formula	case	functional	remark	result
C_i near the SiO2/4H-SiC(0001) and (000-1) interfaces (structure model 3)	0.9 Å into the amorphous SiO2 from interface 1, the Si face, (0001), of 4H-SiC against SiO2, bonded to 1 C + 1 H at charge +2, bonded to 1 C + 1 H + 1 Si at charge -2	DFT-HSE06	one site in one model; the defect moves or rebonds away from this site	total spin moment in charge state -1 1 μ_B; closest-neighbor bond length of the C atom, to H, charge state -1 1.080 Å; Q(C) from IAO analysis, charge state -1 -0.45 e; maximum Hirshfeld spin moment on a single atom (C), charge state -1 0.48 μ_B
interstitial H near the SiO2/Si(001) interface	0.5 Å into the Si from interface 1, bonded to 2 Si at charge +1, bonded to 1 Si at charge -1	DFT-HSE06	one site in one model; its depth differs with its charge	total spin moment in charge state -1 0.00 μ_B; closest-neighbor bond length of the H atom, to Si, charge state -1 1.682 Å; Q(H) from IAO analysis, charge state -1 -0.29 e
Zn_Si near the a-SiO2/a-InGaZnO4 interface (model 2)	1.9 Å into the amorphous SiO2 from interface 2, at a site bonded to 4 O	DFT-HSE06	one site in one model	total spin moment in charge state -2 0.00 μ_B; closest-neighbor bond length of the Zn atom, to O, charge state -2 1.865 Å; Q(Zn) from IAO analysis, charge state -2 1.52 e
O on As's site near the interface of Al2O3 on As-terminated In0.5Ga0.5As(001)	7.3 Å into the In0.5Ga0.5As from interface 1, the upper As-terminated (001) face of In0.5Ga0.5As against Al2O3, at a site bonded to 2 Ga + 2 In	DFT-HSE06	one site in one model	total spin moment in charge state +1 0.00 μ_B; closest-neighbor bond length of the O atom, to Ga, charge state +1 1.937 Å; Q(O) from IAO analysis, charge state +1 -0.78 e